First-principles data

| formula | functional | remark | separation work [J/m²] |
|---|---|---|---|
| Σ85 (920)[001] symmetric tilt grain boundary in fcc Rh | PBEsol | not checked against measurements | 4.18 |